rock-salt lanthanum monoxide, +1.5% biaxial strain in the (001) plane; PBEsol; density of states within about 0.2 eV of the Fermi level 0.512 states/eV per atom; mean Fermi velocity 6.904 10⁵ m/s; Drude plasma energy (mean over directions) 6.605 eV; Drude plasma energy (in the basal plane) 6.567 eV; Drude plasma energy (along c) 6.681 eV; resistivity times mean free path, ρλ (mean over directions) 8.664 10⁻¹⁶ Ω m²
Cd3Mg in Pm-3m; PBEsol; density of states within about 0.2 eV of the Fermi level 0.368 states/eV per atom; mean Fermi velocity 12.45 10⁵ m/s; shear modulus (Hill average) 12.27 GPa; Young's modulus (Hill average) 34.34 GPa; elastic constant C11 80.49 GPa; elastic constant C12 45.39 GPa [experiment: Cd3Mg (P63/mmc): shear modulus 11 GPa (Voigt average from measured stiffnesses)]
In3GaAs4 in P2/m; PBEsol; density of states within about 0.2 eV of the Fermi level 0.408 states/eV per atom
W3Hf2 in R-3m, on the lattice of Ti2W3; AM05; density of states within about 0.2 eV of the Fermi level 0.820 states/eV per atom
germanium diselenide in P42/mnm; WC+SOC; density of states within about 0.2 eV of the Fermi level 0.483 states/eV per atom
TiHfSe2Te2 in P3m1, on the lattice of HfZrSe2Te2; LDA; density of states within about 0.2 eV of the Fermi level 0.366 states/eV per atom
AuSbSn in P4/nmm; PBEsol; density of states within about 0.2 eV of the Fermi level 0.410 states/eV per atom; Drude plasma energy (mean over directions) 6.927 eV; Drude plasma energy (in the basal plane) 7.414 eV; Drude plasma energy (along c) 5.832 eV; resistivity times mean free path, ρλ (mean over directions) 10.53 10⁻¹⁶ Ω m²; resistivity times mean free path, ρλ (in the basal plane) 9.489 10⁻¹⁶ Ω m²
hexagonal SnNi3; r2SCAN+SOC; density of states within about 0.2 eV of the Fermi level 0.566 states/eV per atom